DFT results

Within PBEsol, ordered In0.4Ga0.6P (I-4m2, No. 119) is found to have a formation energy of -0.3 eV per atom.